Simulation summary

With rev-vdW-DF2, we obtain for the band of the Si-H stretch of SiH bonded to Ge and two Si (one mode per cell) at the reacting site after the step H* + H* → H2(g) (with one atom from each of two neighbouring top atoms that aren't dimerised (SiH-H and GeH-H); each site atom also has an outer H) on H:Si(001)-2×1 (2.4 nm² cell) (remark: the product may have lower forms) an ω_harm of 2083 1/cm.
With DFT (PBEsol), we obtain for the band of the torsion of OH bonded to Si (the higher in wavenumber of 2 such; one mode per cell) at the reacting site after the step O-H* + SiPh(OMe)3 → O-SiPh(OMe)2* + MeOH on (101) surface of α-cristobalite SiO₂ with 4.9 Q³ silanols/nm² (1.6 nm² cell) (remark: such values missed their lab check in r2SCAN+rVV10; the product may have lower forms) an ω_harm of 897 1/cm.
With RPBE, we obtain for the nitrogen–phosphorus complex (N_Ge–P_Ge) in germanium (at the measured lattice, charge 0, C3v symmetry, local vibrational mode: the 3rd highest of 3) a harmonic frequency calculated in the 64-atom host supercell with one k-point of 303 1/cm.
With DFT (PBEsol), we obtain for the band of the wag of NH2 bonded to Ga (mixed with the rock of NH2 bonded to Ga; the highest in wavenumber of 3 such; 6 modes per cell) on GaN(0001) with 0.75 ML NH₂ and 0.25 ML NH₃ on the top-layer Ga atoms (1.0 nm² cell) (remark: the slab has an unscreened polarization field) an intensity-weighted average harmonic wavenumber of 758 1/cm.
Calculations on a loss peak (mostly the twist of NH2 bonded to two Si) in the infrared difference spectrum (after less before, reacting groups only, field normal to the surface, 20 cm-1 line width) of the step N-MoF5* + NH3 → N-MoF4(NH2)* + HF (earlier: MoF6 binds at N-H and loses F as HF; one surface proton had also moved) on β-Si₃N₄(0001) functionalized with NH₂ at 6.0/nm² and NH at 6.0/nm² (1.5 nm² cell) with r2SCAN+rVV10 (remark: such values missed their lab check in r2SCAN+rVV10; the product may have lower forms) yield an ω_harm of 1152 1/cm.
Calculations on the band of the O-H stretch of OH bonded to Hf (one mode per cell) at the reacting site before the step OH* + CF3COOH → O2CCF3* + H2O on hydroxylated monoclinic HfO₂(-111) slab carrying 2.3 bridging and 2.3 terminal OH groups per square nanometer (1.3 nm² cell) with DFT (PBEsol) (remark: such values missed their lab check in r2SCAN+rVV10) yield an ω_harm of 3704 1/cm.
Calculations on the band of the C-C stretch of CH3 bonded to C (one mode per cell) at the reacting site after the step O-H* + Hf(MeCp)2Me(OMe) → O-Hf(MeCp)2(OMe)* + CH4 on hydroxylated α-Al₂O₃(0001) surface with 15.3 bridging OH groups per nm² (1.4 nm² cell) with DFT (PBEsol) (remark: such values missed their lab check in r2SCAN+rVV10; the product may have lower forms) yield an ω_harm of 630 1/cm.
With HSE06 at r2SCAN's lattice, we obtain for the carbon–carbon complex (C_O–C_O) in ordered Hf₀.₅Zr₀.₅O₂ (space group #7) (polar orthorhombic phase, Hf and Zr in alternate (001) planes, charge -2, at a 4-fold site of O and a 3-fold site of O, C1 symmetry, local vibrational mode: the highest of 2, mainly a stretch of C-C) (remark: its lab check passed, but had no case like this) a harmonic vibrational wavenumber of 1026 1/cm.